DFT results

Compound; Space group; Method; Heat of formation [eV/atom]; experiment
TaFeSi2; Immm; DFT (r2SCAN); -0.4; -
NiAs-type cobalt monoarsenide; -; DFT (r2SCAN); -0.2; CoAs (CoP type, Pnma): formation enthalpy -13.6 kcal/mol (298 K)
ZnHf4N3; P6_3/mmc, No. 194; DFT (r2SCAN); -1.5; -
Cs2V4O9; I-42d, No. 122; DFT (r2SCAN); -2.6; -
Sr2Pt4In3; Cmce; DFT (PBEsol); -0.7; -
Ba2Cu2HfSe5; C2/m, No. 12; hybrid DFT (HSE06); -1.5; -
Ag3SnTe4; I-42m; r²SCAN+rVV10; -0.1; -
Bi2MgO5; Pbca; DFT (r2SCAN); -1.5; -
Sc2TeSe2; Fddd, No. 70; HSE06+D3; -1.8; -
Zr3Tc2In; P4/mmm; r²SCAN+rVV10; -0.5; -
Bi7Zn16GaV8O48; P1, No. 1; DFT (r2SCAN); -1.9; -
Nb2Mo2C3; C2/m, No. 12; DFT (PBEsol); -0.4; -